## Cu₂HgTe₂ in Pmmn
PET-OMat-S (machine-learned potential) results
average volume per atom: 22.6 A^3/atom

## AuNi₃Sn₂ in P6/mmm
WC results
density of electronic states g(E) within roughly 0.2 eV on either side of the Fermi level: 0.597 states/eV per atom

## CuHfInIr in F4̄3m
DFT-PBEsol results
average volume per atom: 16.4 A^3/atom

## NbNi₄ in I4/m, at the lattice parameters of NbPt₄
DFT-r2SCAN results
average nearest-neighbour interatomic distance: 2.727 Å
⟨dNN⟩ (Ni site, 12-fold coordination): 2.813 Å

## L12 Pt₃Zr in Pm3̄m, (001) plane strained biaxially by +0.75%
EAM (force field) results
E_strain: -0.079 meV/atom
⟨σ∥⟩ (tension positive): -0.101 GPa

## ordered Cs₀.₅K₀.₅AuF₄ in Imm2
DFT-PBEsol results
remark: without LO-TO splitting
highest phonon wavenumber at q = 0 (without LO–TO splitting): 589 cm^-1

## ordered Mg₀.₅Cd₀.₅O in I4̄2d, at p = 12 GPa
DFT-r2SCAN results
static dielectric constant ε0: 10.5

## C₆Sr in R3̄m
HSEsol results
average volume per atom: 11.1 A^3/atom